r2SCAN+rVV10 predicts that the reaction Ru(tmm)(CO)3 → Ru(tmm)(CO)2* + CO* (Ru(tmm)(CO)3 = tricarbonyl(trimethylenemethane)ruthenium) at a full inhibitor layer of (dimethylamino)dimethyl(octyl)silane (bound by SiMe2(nOct)(NMe2) → SiC12H28N* + ½ H2; 1.3 per nm²) on bare Cu(111) (1.48 nm² cell) (remark: the inhibitors move aside, over an unknown barrier) has a d(Ru–C) of the reacting pair at the TS of 2.37 Å, a d(Ru–Cu) of the reacting pair at the TS of 2.79 Å and a d(C–Cu) of the reacting pair at the TS of 2.51 Å.